{"compound": "clean NiSi(010) (Pnma setting, b the shortest axis)", "system": "surface Ni atom (bonded to H and 4 Si, and to Si of the adsorbate; 0.1 Å above the adsorbate-free surface's top heavy atom) beside reacted SiH2 (split into SiH (on Ni and Si) and H (on Ni)), surface concentration Γ = 0.89 nm⁻²", "method": "r2SCAN on r2SCAN+rVV10 geometries", "remark": "the thin slab distorts; the surface is metastable, as it has a lower form; other products may be lower", "Bader charge on Ni in the ground state [e]": -0.46, "final-state Bader charge of Ni, including the core-hole charge [e]": -0.08}